Computed values

Crystal  Symmetry  System  Functional  Remark  Surface energy per unit area [J m⁻²]
V3Mo2Rh  P4/mmm  (110) surface, 4.3 Å thick layer  r2SCAN meta-GGA  -  2.68
Nb3V3Pt2  R32  (10-10) surface, 4.0 Å film  vdW-DF  doubtful: it includes the strain energy of another functional's geometry  2.45
BaCaGa  P4/nmm  (101) surface, 17.2 Å film  DFT (PBEsol)  -  0.53
Mn6FeCo5  Immm  (001) surface, 5.9 Å thick layer  MEAM (force field)  -  1.78
YCuZn  P-62m  (10-10) surface, 18.3 Å thick layer  r2SCAN meta-GGA  -  1.59
antifluorite rubidium oxide  -  (110) surface, 19.0 Å thick layer  HSE06 hybrid DFT  -  0.26
LaRh2P2  I4/mmm  (100) surface, 8.3 Å thick layer  HISS  doubtful: it includes the strain energy of another functional's geometry  1.51
MnPdP  P4/nmm  (100) surface, 9.1 Å thick layer  optB88-vdW  doubtful: it includes the strain energy of another functional's geometry  1.74
zirconium disulfide  Fd-3m  (001) surface, 12.9 Å thick layer  r2SCAN meta-GGA  -  0.55
AuAgIn  I4mm  (100) surface, 10.7 Å thick layer  HSE06 hybrid DFT  doubtful: it includes the strain energy of another functional's geometry  0.74
CoCu3  C2/m  (010) surface, 3.7 Å film  HISS  doubtful: it includes the strain energy of another functional's geometry  1.28
NiAsO4  I4_1md  (110) surface, 13.2 Å thick layer  MACE-MPA-0 (machine-learned potential)  -  0.73
Fe4Rh5Zn  P4/mmm  (101) surface, 11.6 Å thick layer  PET-OMat-S (machine-learned potential)  -  2.23
BaPdP  P-6m2  (11-20) surface, 6.2 Å thick layer  PET-MAD-S 1.6 (machine-learned potential)  -  0.88
LaIr2Ga2  P4/nmm  (100) surface, 8.5 Å thick layer  DFT (PBEsol)  -  1.50
NaAlSe2  C2/m  (001) surface, 11.3 Å thick layer  TM  doubtful: it includes the strain energy of another functional's geometry  0.49
Ta2WSi2  P4/mbm  (100) surface, 13.1 Å thick layer  r2SCAN meta-GGA  -  2.48
PtSbAs  P21/c  (010) surface, 9.4 Å film  r2SCAN meta-GGA  -  1.04
KAuBr3  C2/m  (100) surface, 10.8 Å thick layer  r2SCAN meta-GGA  -  0.15
NbW3Mo  Fmm2  (010) surface, 6.7 Å thick layer  HSE06 hybrid DFT  doubtful: it includes the strain energy of another functional's geometry  3.53
ordered W0.5Mo0.5Pt2  P4/mmm  (110) surface, 3.9 Å thick layer  PET-OMAD-S (machine-learned potential)  -  2.55
ordered In0.25Ga0.75P0.75Sb0.25  P3m1  (11-20) surface, 4.0 Å thick layer  DFT (PBEsol)  -  0.49
TaPd2Au6  C2/m  (100) surface, 11.7 Å thick layer  r2SCAN meta-GGA  -  1.05
InGa2B2P5  R3m  (11-20) surface, 7.3 Å thick layer  DFT (PBEsol)  -  0.51
Ti2InS  R3m  (11-20) surface, 6.7 Å thick layer  HSE06 hybrid DFT  doubtful: it includes the strain energy of another functional's geometry  1.20
copper gallium telluride  P3m1  (11-20) surface, 8.5 Å thick layer  PET-OMat-S (machine-learned potential)  -  0.22
Nb4Mo  I4/m  (101) surface, 8.8 Å thick layer  r2SCAN meta-GGA  -  2.76
ScMo2Al4  I4/mmm  (101) surface, 16.5 Å thick layer  DFT-LDA  doubtful: it includes the strain energy of another functional's geometry  2.03
K2MgGeSe4  I-42m  (100) surface, 11.9 Å film  r2SCAN meta-GGA  -  0.26
RuCuZn2  R-3m  (11-20) surface, 13.4 Å thick layer  optPBE-vdW  doubtful: it includes the strain energy of another functional's geometry  1.60
CoCu2  I4/mmm  (001) surface, 5.5 Å thick layer  MEAM (force field)  -  1.40
Ba2Pd6SiAs  R-3m  (11-20) surface, 10.0 Å thick layer  PET-MAD-S 1.6 (machine-learned potential)  -  0.95